At the HSE06 on r2SCAN geometries level, a Zn atom (bonded to 5 O; 3.35 Å from the defect) at an O vacancy holding one H (charge -1; as H on metal; the missing O was bonded to 2 In and 1 Ga; nearest metals Ga at 1.7 Å, In at 1.8 Å, In at 2.2 Å, Ga at 3.3 Å and Zn at 3.5 Å) in amorphous InGaZnO4 (cooled at 3 K/ps) (remark: such values missed their lab check; a learned potential made the glass; it may ionize in a larger cell; metals trap two of the electrons, and in HSE06 such forms are almost never as stable as charge +1) shows an electric quadrupole interaction constant C_Q(⁶⁷Zn) of -19.3 MHz.
At the r2SCAN+rVV10 level, a gain peak (mostly the O-H stretch of weakly hydrogen-bonded OH bonded to Si) in the infrared difference spectrum (after less before, reacting groups only, field normal to the surface, 20 cm-1 line width) of the step O-H* + Si(nPr)Cl3 → O-SiCl3* + C3H8 on hydroxylated α-cristobalite SiO₂(101) (single silanols, 4.9 OH/nm²) (computational cell 1.6 nm² in area) (remark: such values missed their lab check in r2SCAN+rVV10; the product may have lower forms) shows an ω_harm of 3751 cm⁻¹.
According to r2SCAN+rVV10, tetragonal (P42/nmc) ZrO₂:La,F with La at a cation-site fraction of 6.25% and F at an anion-site fraction of 3.12% (zero stress, one Zr₃₀La₂O₆₂F₂ special quasirandom structure (SQS)) (remark: not checked against measurements) has a shortest pseudocubic lattice parameter of 5.120 Å, a median of the three pseudocubic lattice parameters of 5.138 Å and a longest cell edge in the pseudocubic setting of 5.235 Å.
At the optB88-vdW//rev-vdW-DF2 level, decomposition of chemisorbed SiH into hydrogen and silicon adatoms on Mo(110) pre-covered with 14.3 silicon atoms per nm² (slab area 1.12 × 10⁻¹⁴ cm² per cell) (remark: the same calculation in rev-vdW-DF2 missed its lab check on clean surfaces' barriers; the surface itself rearranges; the layer rearranges into a higher form than its reference, and a lower one may exist) shows a reverse activation barrier from the separately adsorbed products of 0.61 eV.
At the HSE06 on r2SCAN geometries level, an O atom (bonded to 3 In; 3.44 Å from the defect) at interstitial H (charge +1; as a hydroxyl; nearest metals In at 2.5 Å, Zn at 2.7 Å, In at 2.8 Å, Ga at 2.9 Å and In at 3.1 Å) in amorphous In-Ga-Zn oxide (In:Ga:Zn = 2:1:2) (remark: such values missed their lab check; a learned potential made the glass) shows a ¹⁷O quadrupole coupling constant (C_Q) of 4.41 MHz.
According to DFT-r2SCAN, tin at the coincidence-lattice interface of copper (111) with the nitrogen-terminated (0001) face of WC-type TaN (substitutional solute on the Cu sublattice at 0.8 Å from the interfacial plane, 0.66 nm² per solute, 4:3 supercell matching, rotation 30°, in-plane strain in TaN of -0.6% and -0.6%) (remark: not checked against measurements; an idealized interface, with no sites tried inside the TaN) has an energy of the segregated solute minus that of the solute on a substitutional site in bulk Cu of 0.51 eV.
At the HSE06-D3(BJ) on r2SCAN+rVV10 geometries level, monolayer PtSe2 on a polar monolayer of CuInP2Se6 (√3×√3 on 1×1 cells, rotated by 30°, the polar layer strained to fit, the polar layer's dipole towards PtSe2, which lies on its side with the Cu) (remark: not checked against measurements) shows a voltage of the top-side vacuum with respect to the bottom-side vacuum of 0.167 V.
According to r2SCAN+rVV10//rev-vdW-DF2, the bond scission of adsorbed BH₃ that gives BH₂* and H* on copper (111) (remark: the same calculation in rev-vdW-DF2 missed its lab check) has a forward activation barrier from the adsorbed reactant of 0.66 eV and an E_a,app (from the gas-phase reactant) of -1.12 eV.